Simulation summary

Crystal  Space group  System  Theory  Remark  Result  measured
trigonal CoNi2Si6(10-10) surface  P-3m1  9.9 Å thick film  DFT-PBE  -  mean distance to the nearest neighbour 2.298 Å; distance between the film's outermost nuclei 8.734 Å; shortest distance between two atoms 2.243 Å  -
KNaTaNbO6  R3m  -  optB86b-vdW  doubtful: it includes the strain energy of another functional's geometry  formation energy -2.74 eV/atom  -
monoclinic Ta2NbC3  C2/m  Nb-site Ti, substituted fraction x = 1/5  DFT-PBE  -  density of states within about 0.4 eV of the Fermi level 0.332 states/eV per atom  -
L12 Zr3Al(111) surface  -  7.5 Å thick film  DFT-PBEsol  -  density of states within about 0.2 eV of the Fermi level 1.776 states/eV per atom  -
tetragonal Cs2Tl2BrCl5  I4mm  -  PW91  doubtful: it includes the strain energy of another functional's geometry  formation energy -1.35 eV/atom  -
trigonal Hf3ZrS4Se4  P3m1  2D sheet, 2-layer slab  PBE+D3(BJ)  -  ionization potential 5.73 eV  -
orthorhombic PdNiGeSi(100) surface  Pmn21  10.3 Å thick film  DFT-PBE  doubtful: it includes the strain energy of another functional's geometry  surface energy 1.36 J/m2  -
Sn  -  film with its surfaces parallel to the (110) planes, t ≈ 12 Å, outermost Sn atoms replaced with Ge  DFT-PBEsol  -  density of states within about 0.2 eV of the Fermi level 0.677 states/eV per atom  -
La2Ti2O7  Cmc21  Nb substituting for Ti (site 2 of 2), 1 in 8  DFT-PBEsol  -  substitution energy 1.74 eV  -
trigonal SiC  P3m1  -  hybrid DFT (HSE06)  -  theoretical smallest direct gap 3.223 eV  SiC (cubic, F-43m): smallest direct gap 6.0 eV (300 K)
cubic Cd3ZnSe4  P-43m  Zn-site In, substituted fraction x = 1/4  DFT-PBEsol  -  lattice constant a 6.026 Å; mean distance from the doped site to its 4 nearest neighbours 2.649 Å; change in volume per atom 2.597 %  -
rhombohedral ScGeBiTe4  R3m  2D sheet, 1-layer  DFT (LDA)  doubtful  electron affinity 4.94 eV  -
orthorhombic InGa2As3(010) surface  Imm2  12.5 Å thick film  DFT-PBE  -  mean distance to the nearest neighbour 2.504 Å; distance between the film's outermost nuclei 11.10 Å; shortest distance between two atoms 2.459 Å  -
monoclinic TiSiN2O  Cc  neutral Si monovacancy, 30-atom host supercell, chemical potentials taken from the elemental phases  DFT-PBEsol  -  formation energy 9.96 eV  -
PtSb2  P-3m1  (10-10) surface, 13.8 Å film  DFT-PBE  -  surface energy 0.59 J/m2  -
orthorhombic MnFeSeTe  Pmm2  2D sheet, 2-layer slab  PBE+D3(BJ)  -  density of states within about 0.2 eV of the Fermi level 0.524 states/eV per atom; spin polarisation near the Fermi level 32.49 %; largest spin moment on one atom 2.198 μB  -